Simulation summary

With PBEsol, we obtain for the Σ27 (552)[1-10] symmetric tilt grain boundary in bcc W (remark: the same calculation in r2SCAN missed its lab check) a γ<sub>GB</sub> of 2.734 J/m2.